Simulation summary

## CH₃NC(CH₂)NCH₃* → CH₃NC(CH₂)NCH₂* + H* on Ru(101̄1)
r2SCAN+rVV10//rev-vdW-DF2 results
remark: not checked against measurements
energy change of the surface reaction, each species adsorbed on its own: -0.27 eV

## SiIOCH(CH₂N(CH₃)₂)(CH₃)(ad) → dmap(ad) + SiI(ad) on the Ni/Si termination of NiSi(111), dmap: 1-dimethylamino-2-propoxide
rev-vdW-DF2 results
remark: not checked against measurements
energy change of the surface reaction, each species adsorbed on its own: -0.87 eV

## alpha-cristobalite SiO₂(101) with a surface Cl concentration of 4.9 atoms nm⁻², reaction HfCl4 → HfCl3* + Cl* (opening one of the surface's Si-O bonds), 1.63 nm² supercell
r2SCAN+rVV10 results
remark: not checked against measurements
ΔEr for forming the adsorbed products from the non-interacting reactants: 1.55 eV

## otherwise clean pseudomorphic Si₀.₅Ge₀.₅(001)-2×1 on Si (−2.0% in-plane strain), reaction Cl* + H* → HCl(g) (recombinative desorption) at the two atoms of one dimer (Si-Cl and Si-H), 2.36 nm² surface cell
r2SCAN+rVV10 results
remark: not checked against measurements; one random arrangement of the alloy
energy change of reaction, final state = separated products: 2.83 eV

## reaction Ru(Me-amd)(CO)2* → Ru(CO)2* + Me-amd* on Ru/Si-terminated CsCl-type RuSi(110), Me-amd: N,N'-dimethylacetamidinate
RPBE//rev-vdW-DF2 results
remark: this method puts whole depositions too far uphill
energy change of the surface reaction, each species adsorbed on its own: -0.06 eV

## Si(100)-(2×1), with one H on each dimer atom, reaction Si-H* + HfCl4 → Si-Cl* + HfHCl3 at a full inhibitor layer of butylphosphonic acid (bound by BuPO3H2 + H* → PC4H10O3* + H2; 5.1 per nm²), 1.18 nm² cell
rev-vdW-DF2//r2SCAN+rVV10 results
remark: not checked against measurements
reaction energy to the fully separated products, referenced to the separated reactants: 2.46 eV

## CH* + O* → OH* + C* on the Mo(111) surface
rev-vdW-DF2 results
remark: not checked against measurements
energy change of the surface reaction, each species adsorbed on its own: 0.65 eV

## otherwise clean Si(001)-(2×1) with one subsurface C atom directly below the reaction site, reaction H* + H* → H2(g) (recombinative desorption) at neighbouring atoms of two dimers in one row (Si-H and Si-H), 2.36 nm² surface cell
HSE06-D3(BJ)//r2SCAN+rVV10 results
remark: not checked against measurements; a bare dimer is flat rather than buckled in some state; a state with two lone dangling bonds may have a lower, spin-polarized form
energy change of reaction, final state = separated products: 2.27 eV
ΔE_rxn (adsorbed products, before desorption): 2.20 eV
product desorption energy: 0.07 eV

## surface reaction CH₃C(a) → CH₃(a) + C(a) over Al-terminated CuAl₂(001) (θ phase)
RPBE//rev-vdW-DF2 results
remark: not checked against measurements
energy change of the surface reaction, each species adsorbed on its own: 0.55 eV

## reaction Al(CH3CH(CH2)CH3)2(acac)* → Al(CH3CH(CH2)CH3)2* + acac* on Al-terminated RuAl(100), acac: acetylacetonate
r2SCAN+rVV10//rev-vdW-DF2 results
remark: this method puts whole depositions too far uphill
energy change of the surface reaction, each species adsorbed on its own: 1.82 eV

## CH₃NHC(a) → CH₃NC(a) + H(a) on CoAl(110)-Al/Co
rev-vdW-DF2 results
remark: not checked against measurements
energy change of the surface reaction, each species adsorbed on its own: -0.10 eV

## amorphous HfO₂ with 6.7×10¹⁴ OH/cm², reaction O-[C3H9Si]* + Hf(MeCp)2Me2 → O-Hf(MeCp)2Me* + [C3H9Si]Me (Hf(MeCp)2Me2 = dimethylbis(methylcyclopentadienyl)hafnium) at a full inhibitor layer of (dimethylamino)trimethylsilane (bound by SiMe3(NMe2) + H* → SiC3H9* + C2H7N; 2.5 per nm²), less one molecule per cell,, 1.19 nm² supercell
ωB97M-V//r2SCAN+rVV10 results
remark: not checked against measurements; one patch of a glass that a learned potential made
ΔEr for forming the adsorbed products from the non-interacting reactants: -0.13 eV
reaction energy to the fully separated products, referenced to the separated reactants: -1.08 eV

## the reaction AlH2(N(CH3)2)* → AlH(N(CH3)2)* + H* on Al-terminated Al3Ta(110)
optB88-vdW//rev-vdW-DF2 results
remark: this method puts whole depositions too far uphill
energy change of the surface reaction, each species adsorbed on its own: 0.69 eV

## the reaction CH2NH* → CH2N* + H* on Ni-terminated δ-Ni2Si(100) (axes b < a < c)
r2SCAN+rVV10//rev-vdW-DF2 results
remark: not checked against measurements
energy change of the surface reaction, each species adsorbed on its own: 0.33 eV

## BH₂Cl* → BHCl* + H* on Rh(111)
RPBE//rev-vdW-DF2 results
remark: not checked against measurements
energy change of the surface reaction, each species adsorbed on its own: 0.28 eV

## amorphous Al2O3 with 7.2 F per nm², reaction MoF6 → MoF5* + F*, 1.11 nm² cell
ωB97M-V//r2SCAN+rVV10 results
remark: not checked against measurements; one patch of a glass that a learned potential made; the slab has a lower form
ΔEr for forming the adsorbed products from the non-interacting reactants: -2.08 eV

## the reaction TiI3* → TiI2* + I* on Si-terminated TiSi(210) (axes b < c < a)
r2SCAN+rVV10//rev-vdW-DF2 results
remark: this method puts whole depositions too far uphill
energy change of the surface reaction, each species adsorbed on its own: 0.63 eV

## reaction HMe-amd* → Me-amd* + H* on Cu(111), HMe-amd: N,N'-dimethylacetamidine, Me-amd: N,N'-dimethylacetamidinate
optB88-vdW//rev-vdW-DF2 results
remark: not checked against measurements
energy change of the surface reaction, each species adsorbed on its own: 0.05 eV

## amorphous carbon-doped silicon oxide (SiCOH) with a methyl/Si molar ratio of one third (represented by Si₃₀C₁₀O₅₅H₃₀), reaction Si-O + H2 → Si-H + H-O of one molecule with one Si-O bond, mean of representative bonds, n = 3
r2SCAN+rVV10 results
remark: this method missed its lab check on reaction energies; the glass is a bond-switching model
ΔE_rxn (vs. free molecule + empty glass, negative = favourable): 1.40 eV

## reaction Sc(MeCp)* → Sc(cyclo[C(CH2)CHCHCHCH])* + H* on Al/Sc-terminated Al3Sc(111)
rev-vdW-DF2 results
remark: this method puts whole depositions too far uphill
energy change of the surface reaction, each species adsorbed on its own: 0.21 eV

## dissociation of adsorbed Ti(NH) into adsorbed TiN and H on N/Ti-terminated TiN(100)
r2SCAN+rVV10//rev-vdW-DF2 results
remark: this method puts whole depositions too far uphill
energy change of the surface reaction, each species adsorbed on its own: 0.46 eV

## SiH₃F_ads → SiH₂F_ads + H_ads on silicon-terminated NiSi₂(111)
r2SCAN+rVV10//rev-vdW-DF2 results
remark: not checked against measurements
energy change of the surface reaction, each species adsorbed on its own: -0.90 eV

## W (110), bare, reaction MoCp2H2 → MoH(C5H5)2* + H* (MoCp2H2 = bis(cyclopentadienyl)dihydridomolybdenum), 1.13 nm² supercell
optB88-vdW//r2SCAN+rVV10 results
remark: not checked against measurements
ΔEr for forming the adsorbed products from the non-interacting reactants: -4.75 eV

## bare bixbyite Y₂O₃(111) surface, etch step HF(g) → F (on 3 Y) + H (on 1 O) (HF splitting its H-F bond, starting over Y and O), 1.94 nm² surface cell
ωB97M-V//r2SCAN+rVV10 results
remark: not checked against measurements
reaction energy ΔEr from the isolated reactants to the product: -3.18 eV

## CH₃CH(CH₃)NCHC_ads → CH₃C(CH₃)NCHC_ads + H_ads on silicon-terminated CoSi₂(111)
rev-vdW-DF2 results
remark: not checked against measurements
energy change of the surface reaction, each species adsorbed on its own: 0.41 eV

## bare C54 TiSi₂(001) surface, reaction Mo(MeCp)(CO)2(NO) → O* + C8H7MoNO2* (Mo(MeCp)(CO)2(NO) = dicarbonyl(methylcyclopentadienyl)(nitrosyl)molybdenum), 1.57 nm² supercell
RPBE//r2SCAN+rVV10 results
remark: not checked against measurements; other bonds change too; the slab has a lower form
ΔEr for forming the adsorbed products from the non-interacting reactants, with the surface annealed: -4.03 eV

## organosilicate glass (SiCOH) with CH2 as a quarter of its bridges (modelled as Si32C16O48H32), reaction Si-O + HCl → Si-Cl + H-O of one molecule with one Si-O bond, lowest found in a search over such bonds
PBE0-D3(BJ) on r2SCAN+rVV10 geometries results
remark: the same calculation in r2SCAN+rVV10 missed its lab check on reaction energies; the glass is a bond-switching model
ΔE_rxn (vs. free molecule + empty glass, negative = favourable): 0.00 eV

## GaN(0001) with OH (θ = 0.75) and H₂O (θ = 0.25) coadsorbed on separate surface Ga atoms, etch step *Ga + *OH + HI(g) → *Ga-I + H2O(g) (HI turning OH into H2O), 1.05 nm² surface cell
RPBE//r2SCAN+rVV10 results
remark: not checked against measurements; the polar slab has an unscreened field; the surface is metastable, as it has a lower form
energy of the separated products relative to the separated reactants: -0.28 eV

## HCOO* → HCO* + O* on Ir(211)
rev-vdW-DF2 results
remark: not checked against measurements
energy change of the surface reaction, each species adsorbed on its own: 0.02 eV

## wurtzite CoO(0001) with 5.7 bridging OH per nm² (a model of native cobalt oxide), reaction Ru(EtCp)2 → C14H17Ru* + H* (by C-H scission, and then H2O leaves to the gas; Ru(EtCp)2 = bis(ethylcyclopentadienyl)ruthenium) at a full inhibitor layer of acetylacetone (enol) (bound by Hacac + OH* → C5H7O2* + H2O; 2.8 per nm²), 1.40 nm² supercell
rev-vdW-DF2//r2SCAN+rVV10 results
remark: not checked against measurements; other bonds change too; this method nearly closes the oxide's gap
ΔEr for forming the adsorbed products from the non-interacting reactants: 1.39 eV
reaction energy to the fully separated products, referenced to the separated reactants: 2.16 eV

## bond cleavage in Ta(NH)Br₄* yielding TaNBr₄* + H* on ε-TaN(101̄1) terminated by N atoms
r2SCAN+rVV10//rev-vdW-DF2 results
remark: this method puts whole depositions too far uphill
energy change of the surface reaction, each species adsorbed on its own: -0.91 eV

## SiI₃N(C(CH₃)(NCH(CH₃)₂))(CH(CH₃)₂)* → SiI₂N(C(CH₃)(NCH(CH₃)₂))(CH(CH₃)₂)* + I* on the Co/Si-terminated CoSi(100) surface
r2SCAN+rVV10//rev-vdW-DF2 results
remark: not checked against measurements; an adsorbate has partly split; a lower, chelated state may have been missed; the slab's lower magnetic state isn't used
energy change of the surface reaction, each species adsorbed on its own: -1.13 eV